DFT results

DFT (r2SCAN) predicts that Sn5C3 in P-43m, no. 215 has a density of states within about 0.2 eV of the Fermi level of 0.218 states/eV per atom.
DFT-PBEsol gives face-centered cubic Rh a density of states within about 0.2 eV of the Fermi level of 1.282 states/eV per atom, a mean Fermi velocity of 6.204 10⁵ m/s and a melting point of 2227 K. As measured, Rh (Fm-3m) has a melting point of 1964 °C, or 2237 K (fcc).
DFT-PBEsol predicts that Fe2O3 in R-3c, no. 167 (under biaxial strain of +3% in the (0001) plane) (remark: doubtful: the average over energy may be far from the value at the Fermi level itself, and can even change the other way) has a density of states within about 0.2 eV of the Fermi level of 0.836 states/eV per atom.
DFT-PBE predicts that RhCu2 in I4/mmm, no. 139 (using the CoCu2 cell parameters) has a density of states within about 0.2 eV of the Fermi level of 0.873 states/eV per atom and a mean Fermi velocity of 3.691 10⁵ m/s.
PW91 gives hexagonal BaVS3 a density of states within about 0.2 eV of the Fermi level of 0.695 states/eV per atom.
vdW-DF-cx gives PbSiCSn in R3m, no. 160 a density of states within about 0.2 eV of the Fermi level of 0.362 states/eV per atom and a mean Fermi velocity of 8.255 10⁵ m/s.
DFT-PBEsol gives Na2ZrWS4 in P-6m2, no. 187 a density of states within about 0.2 eV of the Fermi level of 0.721 states/eV per atom.
DFT-PBE predicts that Ti2CSn MAX phase in P63/mmc (remark: doubtful: the k-mesh, or the interpolation on it, may be too coarse) has a density of states within about 0.2 eV of the Fermi level of 0.484 states/eV per atom.
DFT (r2SCAN) gives a sheet of MoVSe4 (on the lattice of MoVS4) a density of states within about 0.2 eV of the Fermi level of 0.525 states/eV per atom.
DFT (LDA) gives IrWO5 in Amm2, no. 38 a density of states within about 0.2 eV of the Fermi level of 0.251 states/eV per atom.
optB88-vdW gives cubic Laves phase CaPd2 (at p = 1.5 GPa) a density of states within about 0.2 eV of the Fermi level of 0.520 states/eV per atom.
vdW-DF-cx gives fluorite-type PtGa2 in Fm-3m, no. 225 (+1.6% (001) biaxial strain, out-of-plane dimension fixed) a density of states within about 0.2 eV of the Fermi level of 0.445 states/eV per atom, a mean Fermi velocity of 9.391 10⁵ m/s, an energy relative to the unstrained cell of 7.319 meV/atom and a mean in-plane stress, positive in tension of 3.919 GPa.
LAK predicts that FeCl2 in P42/mnm, no. 136 (under biaxial strain of -2.4% in the (001) plane) (remark: not the ground state) has a density of states within about 0.2 eV of the Fermi level of 1.212 states/eV per atom, a spin polarisation near the Fermi level of -100 % and a largest spin moment on one atom of 3.657 μB. When unstrained FeCl2 (hexagonal, R-3m) is measured, the ordered moment is 4.4 μB (for Fe, neutron diffraction).
DFT (LDA) gives Ni4AgZn5 in P4/mmm, no. 123 a density of states within about 0.2 eV of the Fermi level of 0.348 states/eV per atom.
r2SCAN+rVV10 predicts that CuSbSe2 in R3m, no. 160 has a density of states within about 0.2 eV of the Fermi level of 0.425 states/eV per atom and a mean Fermi velocity of 3.737 10⁵ m/s.
DFT-PBEsol predicts that NaCl-type SnSb has a density of states within about 0.2 eV of the Fermi level of 0.434 states/eV per atom, a mean Fermi velocity of 13.76 10⁵ m/s, a shear modulus (Hill average) of 25.22 GPa, a Young's modulus (Hill average) of 66.33 GPa, an elastic constant C11 of 137.0 GPa and an elastic constant C12 of 21.10 GPa.
PW91 gives an atomically thin sheet of MoTe2 (+1.5% in-plane uniaxial strain perpendicular to the shortest lattice vector, other dimensions fixed) (remark: doubtful) a density of states within about 0.2 eV of the Fermi level of 0.240 states/eV per atom.
DFT (LDA) predicts that Ti2TaNbN4 in R3m, no. 160 (+1.6% (0001) biaxial strain, out-of-plane dimension fixed) has a density of states within about 0.2 eV of the Fermi level of 0.447 states/eV per atom.
DFT-PBEsol gives ZnSiN2 in P-6m2 a density of states within about 0.2 eV of the Fermi level of 0.398 states/eV per atom and a mean Fermi velocity of 3.600 10⁵ m/s.
LAK predicts that CsLaBi in I4/mmm, no. 139 has a density of states within about 0.2 eV of the Fermi level of 0.474 states/eV per atom.
DFT-PBEsol predicts that TaNbRu2 in Pmmm has a density of states within about 0.2 eV of the Fermi level of 1.073 states/eV per atom and a mean Fermi velocity of 4.148 10⁵ m/s.
DFT (r2SCAN) predicts that PbFe2SnO6 in P4/mmm (at 1.5 GPa) has a density of states within about 0.2 eV of the Fermi level of 0.330 states/eV per atom, a spin polarisation near the Fermi level of 11.89 % and a largest spin moment on one atom of 3.184 μB.
DFT-PBEsol gives D022 TiAl3 in I4/mmm a density of states within about 0.2 eV of the Fermi level of 0.436 states/eV per atom and a mean Fermi velocity of 4.600 10⁵ m/s.
revTPSS gives Mg3Ag4In in R-3m, no. 166 (under biaxial strain of +1% in the (0001) plane) a density of states within about 0.2 eV of the Fermi level of 0.254 states/eV per atom.